First-principles data

Cu3AsTe4 in Pmn21; r2SCAN; V/N 26.4 A^3/atom
CdHg2Te2S in Cmc21, #36; SCAN; computed band gap Eg 0.00 eV
wurtzite MgSe in P63mc, (10-10) surface; r2SCAN; IP 6.42 eV
ZnSrO2 in P3121, #152; r2SCAN; G 33 GPa; Young modulus 89 GPa
ordered Cd0.2Zn0.8Te in I-4, #82; r2SCAN; mass per unit volume 5.64 g/cm^3; decomposition energy ΔEd (compound minus competing phases) 4 meV/atom; cohesive energy 2.39 eV atom⁻¹
ordered ZnSe0.75S0.25(1 0 0) in P-43m, #215; r2SCAN+rVV10; E_surf 0.76 J m⁻²
CuPd2La(1 1 4) in I4/mmm, #139, another cut; r2SCAN; E_surf 1.02 J m⁻²
MgBa2Si2O7 in P-421m, #113; HSE06; V/N 15.2 A^3/atom
PbSr2TeO6 in C2/m, #12; HSE06; formation enthalpy -1.90 eV atom⁻¹
Be8Cd8Si16BiAs31 in P1, #1; r2SCANh; formation enthalpy -0.20 eV atom⁻¹
MnIr3Al4 in Pmmm; r2SCAN; formation enthalpy -0.83 eV atom⁻¹
Cd2MgS3(1 0 0) in Cmc21, #36; band alignment in G0W0 (on r2SCAN's bands); ionization energy (G0W0) 7.73 eV; one-shot GW electron affinity at the most stable facet 4.30 eV
HgAg2SiTe2Se2 in C2, #5, lithium interstitial (Li_i); a hydrogen-like model (on r2SCAN+rVV10's band mass) (remark: a hydrogen-like estimate); donor transition level below the conduction band minimum 0.01 eV; deepest defect energy level (above the VBM or below the CBM, whichever is closer) 0.01 eV
η-Ta2N3(1 0 0); PBEsol; E_surf 2.03 J m⁻²
CuPrGe2 in Cmcm, #63; r2SCAN; formation enthalpy -0.64 eV atom⁻¹
PbBa8Ge7O24 in P1, #1; HSE06; total magnetic moment per atom 0.00 μB per atom
Pt3Rh13 in Amm2, #38; r2SCAN; V/N 14.0 A^3/atom
LiMgAs in F-43m, (110) surface; the study of adsorption in HSE06+D4 (starting from r2SCAN's structures); adsorption energy E_ads of CO calculated using HSE06 with the D4 dispersion correction -0.44 eV
Bi4Hg3Ba3 in I-43d, #220; r2SCAN+rVV10; bulk modulus B 39 GPa
Bi2ZnO5 in Pbca, Ni on Zn's site; the study of a defect in DD-RSH-CAM (with r2SCAN's lattice and size correction); DD-RSH-CAM donor transition level below the conduction band minimum 1.72 eV; depth of the deepest CTL from the closest band edge (DD-RSH-CAM functional) 0.46 eV
Ge2BP in I-42d; r2SCAN; total magnetic moment per atom 0.00 μB per atom
Ti20FeBa7O36 in Cm, #8; r2SCAN+U; mass per unit volume 5.31 g/cm^3; decomposition energy ΔEd (compound minus competing phases) 110 meV/atom
CoNi3Si4 in Pm, dilute Bi solute; r2SCAN; enthalpy of solution of Bi 2.58 eV; enthalpy of solution of Bi at saturation 2.58 eV; misfit volume of Bi 13.5 Å³
Ga4Au4Ca3 in Immm, #71; r2SCAN; G 27 GPa; Young modulus 72 GPa
Al9Fe2Ba(11-20) in P6/mmm, #191; r2SCAN; E_surf 1.33 J m⁻²
Ga5Rh6Fe(0 1 0) in Cmmm, #65; RPBE; RPBE E_ads(H2, molecular) -0.20 eV
ZnThAsN in P4/nmm, #129, no spin; r2SCAN; formation enthalpy -1.32 eV atom⁻¹
ordered Zr0.25Ti0.75N in Cmmm, #65, neutral nitrogen-site vacancy (V_N); r2SCAN with the RPA's correction; RPA-corrected E_vac (most electronegative element) 2.79 eV
Sn2Hg3Sr3 in Cmcm, #63; r2SCAN; average vacancy-set energy 1.03 eV
Zr7Pt10H in Cmce, no spin; r2SCAN; computed band gap Eg 0.00 eV
Al3LiAs2Te2 in P-4m2, #115; r2SCAN; formation enthalpy -0.72 eV atom⁻¹
ilmenite-type ZnGeO3 in R-3, #148; r2SCAN, averaged at 300 K, over all directions; mean hole effective mass mh* 3.03 m_0